Calculated properties

In2Se3-tet/SiH vdW heterojunction by r2SCAN+rVV10 → interface dipole 0.022 eV